First-principles data

crystal & case & theory & remark & site-averaged magnitude of the ⁷¹Ga NMR quadrupolar coupling C_Q (8 such Ga sites) [MHz] & smallest magnitude of the ⁷¹Ga quadrupole coupling constant C_Q over 8 sites where the metal is Ga [MHz] & absolute ⁷¹Ga C_Q (highest of 8 sites where that metal is Ga) [MHz] & SD (1σ) of absolute ⁷¹Ga C_Q values (8 Ga sites) [MHz] & site-averaged size of the nuclear quadrupole coupling constant C_Q of ⁷¹Ga over 4 sites with 3 O and 1 H neighbors [MHz] & site-averaged size of the nuclear quadrupole coupling constant C_Q of ⁷¹Ga over 4 sites with 4 O and 1 H neighbors [MHz] \\
\hline
amorphous Ga$_2$O$_3$ & nearest metal to an H on metal at an O vacancy holding two H (charge +2) & HSE06 on r²SCAN geometries & such values missed their lab check; a learned potential made the glass & 16.9 & 11.1 & 29.0 & 6.1 & 19.6 & 14.3 \\